Fe3Ni (Immm) / r2SCAN / interband imaginary permittivity ε″ at 0.5 eV: 44 / interband imaginary permittivity ε″ at 0.75 eV: 26 / interband imaginary permittivity ε″ at 1 eV: 22 / interband imaginary permittivity ε″ at 1.25 eV: 20 / interband imaginary permittivity ε″ at 1.5 eV: 19 / interband imaginary permittivity ε″ at 2 eV: 15
YbMgPd (Pnma) / r2SCAN / dNN(Mg–Pd): 2.74 angstrom / dNN(Yb–Pd): 3.02 angstrom